Simulation summary

[DFT-r2SCAN] YMgRh2 (P4/mmm): mean Y Bader volume = 13.5 Å3, mean Mg Bader volume = 5.7 Å3, mean Rh Bader volume = 25.1 Å3
[DFT-r2SCAN] Ti2NbAl (Cmcm): mean Ti Bader volume = 12.6 Å3, mean Nb Bader volume = 22.0 Å3, mean Al Bader volume = 19.9 Å3
[DFT-r2SCAN] BaAg9In4 (I4/mcm): mean Ba Bader volume = 29.2 Å3, mean Ag Bader volume = 20.5 Å3, mean In Bader volume = 21.6 Å3
[DFT-r2SCAN] Ho2(C2O4)(HPO3)2·4H2O (P-1): mean Ho Bader volume = 12.6 Å3, mean H Bader volume = 3.4 Å3, mean C Bader volume = 4.6 Å3, mean P Bader volume = 3.7 Å3, mean O Bader volume = 16.1 Å3